Calculated properties

According to r2SCAN meta-GGA, Na$_{3}$Li$_{4}$Sn$_{2}$ (No. 164) has a density of states at the Fermi energy including spin-orbit interaction of 0.27 per eV per atom.

According to r2SCAN meta-GGA, La$_{2}$Ni$_{4}$Sn$_{3}$Sb (No. 115) has a density of states at the Fermi energy including spin-orbit interaction of 0.58 per eV per atom.

At the r2SCAN meta-GGA level, CaPt4Au (F-43m) shows a density of states at the Fermi energy including spin-orbit interaction of 0.74 per eV per atom.

At the r2SCAN meta-GGA level, Pd$_{6}$Au$_{5}$Sb (No. 71) shows a density of states at the Fermi energy including spin-orbit interaction of 0.28 per eV per atom.

According to r2SCAN meta-GGA, DyPtP (No. 187) has a density of states at the Fermi energy including spin-orbit interaction of 0.37 per eV per atom.

At the r²SCAN+rVV10 level, NH$_{4}$HgCl$_{2}$ (No. 8) shows a density of states at the Fermi energy including spin-orbit interaction of 0.05 per eV per atom.

At the r2SCAN meta-GGA level, VCr$_{2}$Ir$_{5}$ (No. 71) shows a density of states at the Fermi energy including spin-orbit interaction of 0.72 per eV per atom and a cohesive energy including spin-orbit coupling of 5.81 eV/atom.

According to r2SCAN meta-GGA, Nb$_{14}$PtGa (No. 65) has a density of states at the Fermi energy including spin-orbit interaction of 0.91 per eV per atom.

At the r2SCAN meta-GGA level, Hf$_{3}$NiPd$_{3}$As$_{4}$ (No. 6) shows a density of states at the Fermi energy including spin-orbit interaction of 0.08 per eV per atom.

At the r2SCAN meta-GGA level, ZrTaFe$_{2}$ (No. 225) shows a density of states at the Fermi energy including spin-orbit interaction of 0.64 per eV per atom and a cohesive energy including spin-orbit coupling of 5.60 eV/atom.

According to r2SCAN meta-GGA, La$_{3}$Pt$_{5}$ (No. 12) has a density of states at the Fermi energy including spin-orbit interaction of 0.41 per eV per atom and a cohesive energy including spin-orbit coupling of 5.72 eV/atom.

At the r²SCAN+rVV10 level, AgSn$_{2}$Se$_{3}$S (No. 166) shows a density of states at the Fermi energy including spin-orbit interaction of 0.43 per eV per atom.